a-In-Ga-O (In:Ga = 1:1) containing an H_i defect, structure 8, 180 atoms per cell | DD-PBE0 + transition-state theory with r2SCAN prefactors (remark: a learned potential made the glass; the activation energy is too high, to judge by measurements) | log10 of the diffusivity's Arrhenius prefactor in cm²/s (charge +1, 100 to 400 °C) -1.0
saddle point for the gas-phase MoO(OH)2Cl2 + H2O → MoO(OH)3Cl + HCl protonolysis reaction, reaction path with 2S+1 = 1 | ωB97X-D3(BJ) | Mo-Cl distance (breaking bond) 3.05 Å | Mo-Cl Mayer bond order (breaking bond) 0.31 | H-O distance (breaking bond) 1.37 Å | H-O Mayer bond order (breaking bond) 0.28 | Mo-O distance (forming bond) 2.02 Å | Mo-O Mayer bond order (forming bond) 0.73
c-boron nitride, C_N–S_N complex, charge +1, spin 1/2, about Cs symmetry, nucleus: N with 4 B at 1.55 to 1.58 Å, 2.56 Å from the atom with the most spin | hybrid DFT (HSE06) | isotropic ¹⁴N hyperfine coupling a 7.76 MHz | axial ¹⁴N hyperfine coupling b (A∥ = a + 2b) 4.10 MHz | quadrupole coupling eQVzz/h of ¹⁴N 0.52 MHz | field-gradient asymmetry η 0.68 | net spin on the atom (in its Voronoi cell) 0.063 electrons | net s spin on the atom (in its PAW sphere) 0.004 electrons
amorphous phase of Ta3N5, reaction Ta-N + H2 → Ta-H + H-N of one molecule with one Ta-N bond, at one 2.2 Å bond picked for a low transition state and for a low product, with the attacked Ta bonded to 6 N, and the leaving N to 3 Ta at angles of 94° and 172° to the bond, with the molecule beside it, before it reacts | r2SCAN+rVV10 (remark: a learned potential made the glass) | distance from the attacked Ta to the leaving N 2.23 Å | distance from the attacked Ta to the molecule's attacking H 3.24 Å | distance from the molecule's attacking H to the transferred H 0.77 Å | distance from the leaving N to the transferred H 2.66 Å
magnesium oxide, Al_Mg–B_Mg complex, charge +2, Cs symmetry, local vibrational mode: the highest of 4 | DFT (r2SCAN) | share of the mode's kinetic energy (on the defect's B) 0.74 | share of the mode's kinetic energy (on an O 1.41 Å from the defect's B, the higher in share of 2 such) 0.12 | share of the mode's kinetic energy (on an O 1.41 Å from the defect's B, the lower in share of 2 such) 0.11 | angle of the motion from a ⟨110⟩ direction (for the defect's B) 2 degrees
IGZO (P2/m, no. 10), Hf_In–Li_Zn complex, Ga and Zn ordered in rows, charge +1, spin 1/2, on the In site with 6 O at a mean 2.19 Å, about C1 symmetry, nucleus: O with 2 Ga at 1.91 to 2.11 Å and 2 Zn at 1.98 to 2.02 Å, 2.67 Å from the atom with the most spin | hybrid DFT (HSE06) | isotropic ¹⁷O hyperfine coupling a -6.79 MHz | axial ¹⁷O hyperfine coupling b (A∥ = a + 2b) -8.48 MHz | quadrupole coupling eQVzz/h of ¹⁷O -2.29 MHz | field-gradient asymmetry η 0.67 | net spin on the atom (in its Voronoi cell) 0.045 electrons | net s spin on the atom (in its PAW sphere) 0.001 electrons
reaction Ir(cod)(Cp)* → Ir(cyclo[CCH2CH2CHCHCH2CH2CH])(Cp)* + H* on Ir(211) precovered with 7.7 CO per nm², 1.82 nm² cell, cod: 1,5-cyclooctadiene | rev-vdW-DF2 (remark: this method missed its lab check on clean surfaces' barriers) | activation barrier from the adsorbed reactant 0.72 eV
amorphous Ga-Zn-O with Ga:Zn = 5:1, O atom (bonded to 2 Ga and 1 Zn; 3.01 Å from the defect) at an O vacancy holding one H (charge +1; as H on metal; the missing O was bonded to 3 Ga; nearest metals Ga at 1.7 Å, Ga at 2.3 Å, Ga at 2.5 Å, Ga at 2.9 Å and Ga at 3.3 Å) | DFT (r2SCAN) (remark: such values missed their lab check; a learned potential made the glass) | quadrupole coupling C_Q of ¹⁷O 5.46 MHz | field-gradient asymmetry η 0.33
amorphous SiO2 with 4.1 OH per nm², reaction (O)2AlCl* + H2O → (O)2Al(OH)* + HCl (co-reactant's ligand exchange; following O-H* + AlCl3 → O-AlCl2* + HCl and then O-H* + O-AlCl2* → (O)2AlCl* + HCl; the grafted Al is bonded to two O and one OH of the surface), 1.45 nm² cell | HSE06-D3(BJ)//r2SCAN+rVV10 (remark: not checked against measurements; includes a rearrangement of the surface; one patch of a glass that a learned potential made) | adsorption energy before reaction (negative if bound) -1.35 eV
free-standing (111) slab of nonpolar orthorhombic (Pbcn) HfO2 with 5 cation layers, orientation given for a 4.9 × 5.7 × 5.2 Å bulk cell, each surface carrying 4 adsorbed H2O per 48 Å² | r2SCAN+rVV10 (remark: not checked against measurements; the bare film is only metastable; some molecules are loosely bound and turn easily; sensitive to the arrangement of H) | change in ionisation energy from the bare film (from the bulk band edge, mean of both faces) -0.78 eV
the reaction Zr(cyclo[C(CH2)CHCHCHCH])(CH3O)(MeCp)(CH3)* → Zr(CH3O)(MeCp)(CH3)* + cyclo[C(CH2)CHCHCHCH]* on Si-terminated ZrSi2(021) (axes c < a < b) | harmonic transition-state theory on r2SCAN+rVV10//rev-vdW-DF2 (remark: the same calculation in rev-vdW-DF2 missed its lab check on barriers) | log10 of the forward rate constant in s⁻¹ (200 °C) -1.5 | log10 of the forward rate constant in s⁻¹ (300 °C) 1.0 | log10 of the forward rate constant in s⁻¹ (400 °C) 2.8 | log10 of the backward rate constant in s⁻¹ (300 °C, per site at unit coverages) -8.4
In-Ga-Zn oxide (amorphous, 4:1:1 metal atomic ratio), Ga atom (with a share of the trapped electrons; neighbours O at 1.91, 1.92 and 1.95 Å; nearest metal In at 2.82 Å; 2.52 Å from the defect) at an O vacancy holding one H (charge -1; as H on metal; the missing O was bonded to 2 In, 1 Ga and 1 Zn; nearest metals Zn at 2.0 Å, In at 2.2 Å, In at 2.3 Å, Ga at 2.5 Å and Ga at 3.3 Å) | r2SCAN ΔSCF (remark: not checked against measurements; a learned potential made the glass; it may ionize in a larger cell; metals trap two of the electrons, and in HSE06 such forms are almost never as stable as charge +1; without the cell's charged background, about 0.2 eV higher per unit of positive charge) | core-level Ga 2p binding-energy shift (relative to its element's mean in the defect-free film) -0.59 eV
heavily Mg-doped GaAlAs2 (P-4m2) with 6.25% substitution on the Ga sublattice (6.8×10²⁰ cm⁻³), ordered alloy, periodic dopants in charge state q = 0, undoped lattice parameters from r2SCAN, w/o SOC | HSE06 on r2SCAN geometries (remark: not checked against measurements) | Fermi level below the valence band edge (undoped host with as many holes in jellium) 0.200 eV
Si(100)-(2×1), with one NH2 and one H on each dimer, and every NH2 on the same side of the row, band of the Hf-N stretch of N bonded to two C and Hf (mixed with the rock of CH3 bonded to C; rock of CH3 bonded to N; the higher in wavenumber of 2 such; 2 modes per cell) at the reacting site after the step N-H* + Hf(NEtMe)4 → N-Hf(NEtMe)3* + HNEtMe, 1.2 nm² cell | r2SCAN+rVV10 (remark: the product may have lower forms) | harmonic wavenumber (intensity-weighted mean) 564 cm-1 | harmonic wavenumber with D in place of H 488 cm-1
the gas-phase protolysis Nb(CH3O)5 + N2H4 → Nb(NH2NH)(CH3O)4 + CH3OH | transition-state theory with Eckart tunneling on r2SCAN-D4//ωB97X-D3(BJ) (remark: the same calculation in ωB97M-V missed its lab check on rates) | log10 of the rate constant in cm³ molecule⁻¹ s⁻¹ (100 °C, high-pressure limit) -16.2 | log10 of the rate constant in cm³ molecule⁻¹ s⁻¹ (200 °C, high-pressure limit) -16.0 | log10 of the rate constant in cm³ molecule⁻¹ s⁻¹ (300 °C, high-pressure limit) -15.8 | log10 of the rate constant in cm³ molecule⁻¹ s⁻¹ (400 °C, high-pressure limit) -15.6
amorphous Ga-Zn oxide (Ga:Zn = 1:5), Zn atom (with a share of the trapped electrons; neighbours O at 1.95, 2.10 and 2.12 Å; nearest metal Zn at 2.51 Å; 2.79 Å from the defect) at interstitial H (charge -1; as a hydroxyl; nearest metals Zn at 2.4 Å, Zn at 2.4 Å, Zn at 2.5 Å, Ga at 2.6 Å and Zn at 2.8 Å) | HSE06 ΔSCF on r2SCAN geometries (remark: not checked against measurements; a learned potential made the glass; metals trap two of the electrons, and in HSE06 such forms are almost never as stable as charge +1; without the cell's charged background, about 0.2 eV higher per unit of positive charge) | core-level Zn 2p binding-energy shift (relative to its element's mean in the defect-free film) -0.05 eV
HfO2/SiO2 on strained Si0.75Ge0.25(001) with the in-plane lattice constant of Si, Si atom (bonded to 3 Si at 2.36 Å and 1 Ge at 2.44 Å; 3.8 Å from the defect's centre; 7.4 Å into the Si0.75Ge0.25 from the Si0.75Ge0.25/SiO2 interface at the channel's upper face) at a Si vacancy (charge -2; 7.3 Å into the Si0.75Ge0.25 from the Si0.75Ge0.25/SiO2 interface at the channel's upper face) in a stack | r2SCAN ΔSCF on HSE06 geometries (remark: atoms' shifts narrowly missed their lab check; one small model of the interface; the alloy is an ordered stand-in; an unsure alignment; the frozen core made Si's shifts 12% too large in test molecules) | core-level Si 2p binding-energy shift (relative to the mean line inside the Si0.75Ge0.25 without the defect) -0.79 eV
hydroxylated bixbyite Y2O3(111), with 3.1 bridging OH per nm², band of the Mo-Cl stretch of Cl bonded to Mo (mixed with the skeletal bend at Mo bonded to Cl and three O; one mode per cell) at the reacting site after the step O-H* + MoO2Cl2 → O-MoO2Cl* + HCl, 1.9 nm² cell | rev-vdW-DF2 (remark: the product may have lower forms) | mean length of the stretching bonds 2.274 Å
Si_Hf in a stack of (001)-oriented m-HfO2 between (111)-oriented TiN electrodes, interface 1, 2.4 Å from the electrode's outer plane, site bound to 6 O, 6.3×10¹³ /cm² | DFT-PBEsol (remark: one site in one model; the defect moves or rebonds away from this site) | number of Bader electrons that the electrode gains from the defect -0.09 | Bader charge of the Si atom 1.66 e
monoclinic zirconia (P21/c, no. 14), Si_Zr–Va_O complex, charge +1, spin 1/2, on the O site with 3 Zr at a mean 2.09 Å, about C1 symmetry, nucleus: Zr with 6 O at 2.03 to 2.29 Å, with the most spin | r2SCAN on HSE06 geometries (remark: this charge is never the stable one) | net spin on the atom (in its Voronoi cell) 0.326 electrons
bare β-Si3N4(0001), F atom (bonded to Si of the surface; F-surface Si 1.57 Å) of reacted MoF6 (split into F3Mo (on N) and 3 × F (on Si)), coverage 0.67 per nm² | HSE06 ΔSCF on r2SCAN+rVV10 geometries (remark: its lab check passed, but had no case like this; the surface is metastable, as it has a lower form; other products may be lower) | core-level F 1s binding energy (from the vacuum level of the adsorbate-free surface, calibrated to one measured line) 691.58 eV
reaction Rh(MeCp)(chd)* → Rh(cyclo[CH2CHCHCHCHCH])(MeCp)* + H* on Rh(211) precovered with 7.9 O per nm², 1.78 nm² cell, chd: 1,3-cyclohexadiene | RPBE//rev-vdW-DF2 (remark: the surface itself rearranges; the layer rearranges into a higher form than its reference, and a lower one may exist; it binds differently on the clean surface; the clean surface's value is doubtful) | energy of the transition state less that on the clean surface, both relative to the gas 3.82 eV
Ru interstitial in a-SrTiO3, q = +2, average of the lowest-energy sites of the cells | DFT (r2SCAN) (remark: a learned potential made the glass) | Bader charge of Ru 1.08 e | net spin moment 1 μB
TaH(CH3O)4 + BH3 → TaH2(CH3O)3 + BH2OCH3 (gas-phase ligand exchange) | PBE0-D3(BJ)//ωB97X-D3(BJ) (remark: not checked against measurements) | reaction enthalpy at 298 K -10.6 kJ/mol
antipolar orthorhombic (Pbca) Hf0.5Zr0.5O2 with Ga on 3.12% of the cation sites and P on 3.12% of the cation sites, stress-free, one quasi-random Hf15Zr15GaPO64 cell | r2SCAN+rVV10 (remark: not checked against measurements) | energy relative to the polar Pca21 phase 1.0 meV per formula unit
a 4-atom Fe cluster on monolayer 1T-HfS2, unreacted with the surface | DFT-PBEsol (remark: the same calculation in r2SCAN+rVV10 missed its lab check) | energy of the heaped or upright form less the flat-lying form 1.62 eV
zinc-blende SiGe (F-43m), Co on Si's site, an ordered alloy, charge -1, spin 1, about Cs symmetry, nucleus: Si with 4 Ge at 2.39 to 2.41 Å, 3.93 Å from the atom with the most spin, mean of 4 alike | hybrid DFT (HSE06) | net spin on the atom (in its Voronoi cell) 0.017 electrons | net s spin on the atom (in its PAW sphere) 0.002 electrons | net p spin on the atom (in its PAW sphere) 0.004 electrons | net d spin on the atom (in its PAW sphere) 0.001 electrons
dissociation of adsorbed HCHO into adsorbed CH2 and O on PF3-precovered Mo(110) (3.6 PF3 per nm²), slab cell with a surface area of 1.12 nm² | harmonic transition-state theory on optB88-vdW//rev-vdW-DF2 (remark: the same calculation in rev-vdW-DF2 missed its lab check on clean surfaces' barriers) | log10 of the forward rate constant in s⁻¹ (200 °C) 9.3 | log10 of the forward rate constant in s⁻¹ (300 °C) 10.0 | log10 of the forward rate constant in s⁻¹ (400 °C) 10.5 | log10 of the backward rate constant in s⁻¹ (300 °C, per site at unit coverages) -4.9
C (Fd-3m), Mg on C's site next to interstitial C, charge -2, C1 but nearly Cs symmetry, local vibrational mode: the 2nd highest of 2 found about its light atoms, mostly of atoms other than the defect's C | PBEsol at r2SCAN's lattice (remark: the defect has a further local mode, which wasn't calculated) | harmonic wavenumber 1442 cm-1
In-Ga-Zn oxide (amorphous, 3:1:1 metal atomic ratio), In atom (with a share of the trapped electrons; neighbours O at 2.15, 2.18, 2.23, 2.53 and 2.65 Å; nearest metal Zn at 3.13 Å; 1.75 Å from the defect) at an O vacancy (charge 0; the missing O was bonded to 2 In and 2 Zn; nearest metals In at 1.6 Å, In at 1.8 Å, Zn at 2.3 Å, Zn at 2.5 Å and Zn at 3.2 Å) | HSE06 on r2SCAN geometries (remark: such values missed their lab check, which had only other elements; a learned potential made the glass; includes a lasting rearrangement of the glass) | quadrupole coupling C_Q of ¹¹⁵In -214 MHz | field-gradient asymmetry η 0.06
unpassivated Cu(110) surface, reaction H2O → OH* + H* (dissociative adsorption), in-plane supercell area 1.08 nm² | transition-state theory on r2SCAN+rVV10 (remark: this method missed its lab check on barriers) | log10 of the rate of crossing the barrier in s⁻¹ (from the gas at 1 Torr, per free site, 100 °C) 2.9 | log10 of the rate of crossing the barrier in s⁻¹ (from the gas at 1 Torr, per free site, 200 °C) 2.8 | log10 of the rate of crossing the barrier in s⁻¹ (from the gas at 1 Torr, per free site, 300 °C) 2.8 | log10 of the rate of crossing the barrier in s⁻¹ (from the gas at 1 Torr, per free site, 400 °C) 2.8 | log10 of the rate constant of crossing the barrier in s⁻¹ (from the adsorbed state, 100 °C) 4.9 | log10 of the rate constant of crossing the barrier in s⁻¹ (from the adsorbed state, 200 °C) 6.4
V_N near the interfaces of Si3N4 on polar-terminated GaN, interface 2 (Si3N4 on N-polar GaN(000-1)), 6.0 Å into the GaN | hybrid DFT (HSE06) (remark: one site in one model; shallow levels aren't counted) | stable charge with the Fermi level at the VBM of GaN 3 e | stable charge with the Fermi level at the CBM of GaN -1 e